- OH/Ir(111) with 1.9 acac nm⁻² preadsorbed, 1.61 nm² cell, acac: acetylacetonate: optB88-vdW//rev-vdW-DF2 (remark: the same calculation in rev-vdW-DF2 missed its lab check on clean surfaces) energy of formation from H2O(g) and H2(g) -0.04 eV